Calculated properties

Compound, Symmetry, System, Theory, Result
Os4Re4Ge3Si10, C2/c, -, HSE06, calculated min. direct gap 0.77 eV
Be3Si4CN6, R3, -, r2SCAN, bulk modulus 232 GPa
TaCu2BiO6, Pbca, temperature: 300, "Boltzmann equation in PET-OMat, on a structure that the potential relaxed and DFT didn't", "off-diagonal fraction κ_OD/κ_L at 300 K (phonon Boltzmann transport, MLFF) 25.94 %; fractional four-phonon scattering rate Γ_4/Γ_tot of heat-carrying phonons at 300 K from the Boltzmann transport equation (BTE) using an ML interatomic potential 7.6 %; MLIP-BTE mean free path Λ_50 at 50% thermal conductivity accumulation at 300 K 26.2 nm; a-axis lattice thermal conductivity at 300 K (BTE, machine-learned potential) 1.33 W/(m·K); κ_ph,b (300 K, MLIP + BTE) 1.20 W/(m·K); κ_L along c at 300 K (MLIP-BTE) 1.67 W/(m·K)"
SrMgTe2O6, Pnma, -, DD-RSH-CAM with spin-orbit coupling, calculated DD-RSH-CAM minimum direct gap minus fundamental gap 0.00 eV
GaYbC3, P6/mmm, -, r2SCAN, density ρ 6.91 g/cm^3; cohesive energy 5.85 eV per atom; N(E_F) 0.30 per eV per atom
Ti2ScGe2N6, R-3m, -, PBEsol, mean atomic volume 10.9 Å³ per atom
Pb3Th5B, P63/mcm, -, r2SCAN, net spin moment 0.00 Bohr magnetons per atom
V2CH, P3m1, -, r2SCAN, net spin moment 0.00 Bohr magnetons per atom
La3Ni2C2, I-4m2, -, r2SCAN, rigidity modulus 23.1 GPa; E 61.6 GPa
Pd2CoMn3, P-3m1, -, r2SCAN, net spin moment 2.35 Bohr magnetons per atom
AlY2Li3N4, P-3m1, -, "r2SCAN with the gap of HSE06, with independent particles", optical constant k of the film at 193 nm 1.01; 193 nm refractive index (RI) of the film 2.32
AlSbO4 (aluminum antimonate), Cmmm, temperature: 300, r2SCAN, "κ_L along the highest-κ direction at 300 K (r2SCAN, BTE) 57.86 W/(m·K); isotopically pure average lattice thermal conductivity at 300 K (r2SCAN, BTE) 44.65 W/(m·K); 4-phonon to total scattering rate ratio for heat-carrying modes (phonon BTE, r2SCAN, 300 K) 2.5 %; Λ at κ_cum/κ_L = 0.5 (r2SCAN phonon BTE, 300 K) 72.4 nm; κ_L along a at 300 K (BTE, r2SCAN) 28.42 W/(m·K); κ_lat,b (300 K, BTE, r2SCAN) 46.25 W/(m·K)"